Calculated properties

When H at an interstitial site in Cu2HgTeI2 (space group P3_1) is calculated with r²SCAN+rVV10, against HSE06's band edges, the donor ionization energy is 1.17 eV, the defect acceptor level above the valence band edge is 0.74 eV, the deepest defect level measured from the nearest band edge is 0.74 eV and the formation energy of H_i⁺ at the VBM is 1.13 eV.
When Si on Ga's site in In2GaAlAs4 (space group I-4) is calculated with a hydrogen-like model (on r²SCAN's band mass) (remark: a hydrogen-like estimate), the donor ionization energy is 0.01 eV and the deepest defect level measured from the nearest band edge is 0.01 eV.
We ran r²SCAN, against HSE06's band edges on interstitial Cu in Mg3Al4O9 (space group P-1) and found that its donor ionization energy is 0.56 eV and its deepest defect level measured from the nearest band edge is 2.26 eV.
When a N dopant on an O site in RbCuU2V2O12 (space group P2_1/c) is calculated with r²SCAN, against HSE06's band edges, the donor ionization energy is 1.99 eV, the acceptor transition level of the dopant relative to the valence-band maximum is 0.92 eV and the deepest defect level measured from the nearest band edge is 0.92 eV.
We ran r²SCAN, against HSE06's band edges on a N dopant on a S site in Mg4CdS5 (space group I4/m) and found that its donor ionization energy is 2.12 eV, its nitrogen acceptor binding energy relative to the top of the valence band is 0.89 eV and its deepest defect level measured from the nearest band edge is 0.89 eV.
We ran r²SCAN, against HSE06's band edges on interstitial H in CdBe4Te5 (space group I-4) and found that its donor ionization energy is 1.95 eV, its defect acceptor level above the valence band edge is 0.92 eV, its deepest defect level measured from the nearest band edge is 0.92 eV and its formation energy of H_i⁺ at the VBM is 1.24 eV.
We ran r²SCAN, against HSE06's band edges on H at an interstitial site in wurtzite-kesterite copper zinc silicon selenide and found that its donor ionization energy is 1.14 eV, its deepest defect level measured from the nearest band edge is 0.87 eV, its defect acceptor level above the valence band edge is 0.87 eV and its formation energy of H_i⁺ at the VBM is 1.00 eV.
When K at an interstitial site in rhombohedral neodymium aluminate is calculated with r²SCAN, against HSE06's band edges (remark: 4f levels left out), the donor ionization energy is 1.30 eV and the deepest defect level measured from the nearest band edge is 1.30 eV.